Computed values

Formula & Symmetry & Case & Theory & Formation energy [eV/atom] \\
\hline
TiMo8Pt & P2/m & no spin & DFT (PBE) & -0.1 \\
BaY$_2$PdO$_5$ & P4/mbm, No. 127 & - & r2SCAN+rVV10 & -3.0 \\
RbPd2Tl & Cmmm & - & DFT (r2SCAN) & -0.2 \\
cesium lead iodide dibromide & P4/mmm, No. 123 & - & r2SCAN+rVV10 & -1.3 \\
ScPtSi2 & Pnma & - & DFT (r2SCAN) & -0.9 \\
Sc$_2$NiAl & Fm-3m, No. 225 & - & DFT (r2SCAN) & -0.4 \\
CsSbTe2 & R-3m & - & r2SCAN+rVV10 & -0.6 \\
HfOsB & P-62m, No. 189 & - & DFT (r2SCAN) & -0.8 \\